copper nickel selenide Cu₃NiSe₄ (space group P-43m) | HSE | electronic density of states near the Fermi level (within about 0.4 eV) 0.489 states/eV per atom | frequency of the highest optical mode at Γ in the computed cell 239.6 cm-1
Li₂SiF₆ (space group P321) | G0W0+BSE | binding energy of the lowest Q = 0 exciton 2.302 eV | lowest bright exciton energy 11.70 eV | refractive index at 589 nm including excitonic effects 1.367
CdGa₂Se₂Te₂ (space group C2), antimony atom occupying a tellurium lattice site (Sb_{Te}), sublattice concentration 1/10 | GGA-PBEsol | net spin magnetisation per cell 0.926 Bohr magnetons | highest spin moment of any atom 0.226 Bohr magnetons
V₄N₂PAs (space group P-6m2) | GGA-PBEsol (remark: without LO-TO splitting) | top zone-centre optical mode 591 cm-1
V-W-Mo-Mn compound VWMoMn (space group F-43m), neutral tungsten-on-manganese antisite defect (W_{Mn}), 32-atom simulation cell | SOGGA (remark: doubtful: the moment doesn't fit the electron count, so bands are partly filled on this k-mesh) | net spin magnetisation per cell 0.556 Bohr magnetons | highest spin moment of any atom 0.133 Bohr magnetons
Sc-Zn-Al compound Sc₂Zn₃Al (space group P6₃/mmc) | HSE | electronic density of states near the Fermi level (within about 0.4 eV) 0.563 states/eV per atom
Fe-Co-Pd compound FeCo₃Pd₂ (space group P-3m1), (10-10) surface plane, 6.8 Å thin film | r²SCAN | electronic density of states near the Fermi level (within about 0.2 eV) 0.709 states/eV per atom | spin polarization near the Fermi level -65.02 % | highest spin moment of any atom 3.013 Bohr magnetons
zirconium indium nitride Zr₃InN (space group Cmcm), neutral zirconium vacancy defect (Vac_{Zr}) (15-fold site), 30-atom simulation cell | optB88-vdW | electronic density of states near the Fermi level (within about 0.4 eV) 0.677 states/eV per atom
copper molybdenum selenide Cu₂MoSe₄ (space group I-42m) | HSE12s | calculated minimum direct energy gap 1.752 eV | mh* (harmonic average over directions) 0.655 m_0
TaIrCuNi3 (space group R3m) | GGA-PBEsol | cell volume per atom 12 Å3/atom
molybdenum gallium selenide Mo₄GaSe₈ (space group I-4m2) | GGA-PBEsol (remark: doubtful: the cell's symmetry or starting geometry may have kept it from a lower structure) | electronic density of states near the Fermi level (within about 0.4 eV) 0.550 states/eV per atom | spin polarization near the Fermi level -8.48 %
InGa₃Sb₂Bi₂ (space group C2) | r²SCAN | crystal density 6.409 g/cc | average nearest-neighbor distance 2.706 Å | a-axis length 14.16 Å | cell length b 6.349 Å | cell length c 6.349 Å | interaxial angle β in the conventional cell 116.5 degrees